Simulation summary

| Crystal | Space group | Case | Theory | Remark | Result |
|---|---|---|---|---|---|
| PtLa<sub>2</sub>Te | R-3m | - | optB88-vdW | without LO-TO splitting | top zone-centre optical mode 138 cm^-1 |
| Sr4Br3Cl5 | Pm | - | DFT (PBEsol) | - | shear modulus (VRH average) 10.26 GPa; Hill-averaged Young's modulus 26.53 GPa; frequency of the highest optical mode at Γ in the computed cell 202.3 cm^-1; mixing energy relative to SrBr<sub>2</sub> and SrCl<sub>2</sub> in the Pnma structure 8.259 meV/atom; Voigt-Reuss-Hill Poisson ratio ν<sub>VRH</sub> 0.293; polycrystalline longitudinal sound velocity 3.201 km/s |
| InMg<sub>7</sub> | Fm-3m | - | SOGGA | - | compression modulus 40 GPa |
| ZnAg<sub>2</sub>SiS<sub>4</sub> | I-4 | - | DFT (r2SCAN) | - | m<sub>h</sub>* (harmonic average over directions) 0.953 mₑ |
| K<sub>3</sub>OI | P4/mmm | - | DFT (r2SCAN) | - | directionally averaged lattice thermal conductivity κ<sub>L</sub> at 300 K 0.861 W m-1 K-1; average lattice thermal conductivity of the isotopically pure crystal at 300 K 0.863 W m-1 K-1 |
| caesium lithium sulphate | F-43m | same cell size and shape as CsLiSeO<sub>4</sub> | DFT (r2SCAN) | - | lowest zone-center optical phonon frequency (negative if imaginary) 62.24 cm^-1; direction-averaged optical dielectric constant 2.143; long-wavelength refractive index n<sub>∞</sub> averaged over polarisation directions 1.464; linear birefringence (e-ray index minus o-ray index) 0.000 |
| ScBrI<sub>2</sub> | C2/m | at 6 GPa | DFT (LDA) | - | volume 27.5 Å³ per atom |
| alpha-cristobalite aluminum orthophosphate | - | - | DFT (r2SCAN) | - | calculated direct band gap 6.322 eV |